Computed values

the study of doping limits (r2SCAN, against HSE06's band edges) run on CaSe [P63/mmc] finished: EF − EV at the p-type doping limit = -0.59 eV, depth of the n-type pinning level below the bottom of the conduction band = -0.88 eV, higher of the two doping limits, each measured into the gap from its band edge = -0.59 eV
r2SCAN run on Sc2GaSi2 (scandium gallium silicide) [P4/mbm] finished: calculated density = 4.14 g cm⁻³, formation energy ΔEcp relative to the most competing phases = 34 meV per atom, crystal binding energy relative to isolated atoms = 4.73 eV/atom, electronic DOS g(EF) = 0.29 per eV per atom